First-principles data

Ia-3 In₂O₃ containing 1.9×10²¹ S atoms/cm³ in place of 4.17% of the O atoms, periodic array of neutral dopants, at the undoped r2SCAN lattice, no spin-orbit coupling | r²SCAN (remark: not checked against measurements) | computed mean energy of the in-gap impurity band above the valence band maximum 0.27 eV | computed low-energy edge of the impurity band in the forbidden gap, measured from the VB top 0.12 eV | computed E_top − E_VBM for the impurity band in the gap 0.44 eV | in-gap impurity band (IB) occupancy 100 % | S character of the in-gap impurity band 23 % | degree of localisation of the in-gap impurity band on the atoms neighbouring S 8 %
amorphous Al₂O₃ on an amorphous InGaZnO₄ substrate, O vacancy with added H and F (charge +2; 0.1 Å into the amorphous Al2O3 from the interface; nearest its centre are F at 0.6 Å, H at 1.4 Å and Al at 2.0 Å) in a stack | PBEsol on HSE06 geometries (remark: atoms' shifts narrowly missed their lab check; one small model of the interface; includes a wider rearrangement of the stack) | defect-induced initial-state O 1s CLS of a single atom at 3.9 Å from the centre of the defect 0.29 eV
bond-breaking step CH₃CH(CH₃)OH* → CH₃CH(CH₂)OH* + hydrogen adatom on ruthenium (0001) with a preadsorbed CH₂CHCHCH₂ density of 2.0 nm⁻², 1.02 nm² cell | RPBE//rev-vdW-DF2 (remark: the reactant is unbound in this method, so this means little) | barrier height from the adsorbed reactant to the transition state 1.06 eV
dried non-crystalline SiO₂ with strained, surface-exposed Si and free OH at an areal density of 1.4 nm⁻², N atom (bonded to 2 C and Si; one of 2 alike) of intact adsorbed SiH(NMe2)3, coverage 0.69 per nm² | PBEsol ΔSCF on r2SCAN+rVV10 geometries (remark: not checked against measurements; one small patch, and a learned potential made the glass; the surface is metastable, as it has a lower form; at best metastable, as a reacted form is lower) | chemical shift ΔEb of the N 1s core level relative to N with 2 C and one Si as bonded neighbours in an isolated HSi(NMe2)3 molecule 0.91 eV